compound  symmetry  system  method  remark  result
tetragonal Cd2HgZnSe4  No. 115  -  LDA  -  computed energy gap between occupied and unoccupied states 0.000 eV
cubic Ag4InBi  No. 216  point defect Al_In, 1 out of 4  r²SCAN  -  computed energy gap between occupied and unoccupied states 0.000 eV
monoclinic Sr2ZnNBi  No. 11  -  GGA-PBEsol  doubtful: it relaxed to a cell whose proportions differ from the given one's by over 8%  computed energy gap between occupied and unoccupied states 0.098 eV
two-layer pseudowollastonite (CaSiO3)  No. 15  point defect Nb_Si (site 1 of 2), 1 out of 6  r2SCAN0  -  computed energy gap between occupied and unoccupied states 3.526 eV; net spin magnetization integrated over the cell 1 μB
TaNb7As3P5  C2  neutral Nb vacancy (site 1 of 4), 32-atom cell  r2SCAN-L  -  computed energy gap between occupied and unoccupied states 0.000 eV
orthorhombic In3Ga5Sb8  No. 25  point defect Te_Sb (site 2 of 6), 1 out of 16  LDA  -  computed energy gap between occupied and unoccupied states 0.000 eV
TaNb5As2P4  P1  neutral As-on-Nb antisite (site 3 of 5), 48-atom cell  HISS  -  computed energy gap between occupied and unoccupied states 0.000 eV
trigonal ZrTi2SnS8  No. 156  point defect As_S (site 2 of 8), 1 out of 24  rVV10  -  computed energy gap between occupied and unoccupied states 0.000 eV
monoclinic GeSi8C  No. 8  -  GFN1-xTB (tight binding)  -  computed energy gap between occupied and unoccupied states 0.000 eV
SrRh2P2  P3221  neutral Rh interstitial, 30-atom cell  LDA  -  computed energy gap between occupied and unoccupied states 0.000 eV
In3Ga4AsSb6  Cm  -  HSE  -  computed energy gap between occupied and unoccupied states 0.016 eV
orthorhombic Sn2GeSi  No. 24  point defect Sb_Si, 12.5% Sb-doped  HSE  -  computed energy gap between occupied and unoccupied states 0.000 eV
orthorhombic In4P2AsSb  No. 38  point defect Si_As (site 2 of 2), 1 out of 4  r²SCAN  -  computed energy gap between occupied and unoccupied states 0.000 eV
monoclinic ScVO4  No. 15  point defect Ti_Sc, 1 out of 4  HSE  -  computed energy gap between occupied and unoccupied states 1.892 eV; net spin magnetization integrated over the cell 1 μB; maximum site-projected spin moment 0.700 μB
monoclinic HfZrS2Se2  No. 10  point defect Hf_i^{0}, 24-atom simulation cell  LDA  -  computed energy gap between occupied and unoccupied states 0.000 eV
In4GaP2As3  C2  Hg substituting for In (next to 3 As and 1 P), 1 in 12  PBEsol+D3(BJ)  -  computed energy gap between occupied and unoccupied states 0.000 eV